Calculated properties

Task: estimate the PBE result for LuPdGe (space group P6<sub>3</sub>mc) (remark: doubtful: it includes the strain energy of another functional's geometry).
Answer: ΔE<sub>f</sub> -0.86 eV/atom

Task: estimate the PBEsol result for AlHfC<sub>2</sub> (space group P-6m2).
Answer: ΔE<sub>f</sub> 0.02 eV/atom

Task: estimate the PBEsol result for PdAuInSb (space group P3m1).
Answer: ΔE<sub>f</sub> -0.33 eV/atom

Q: What does MACE-MPA-0 (machine-learned potential) give for WSiC<sub>2</sub> (space group R3m)?
A: The ΔE<sub>f</sub> is 0.19 eV/atom.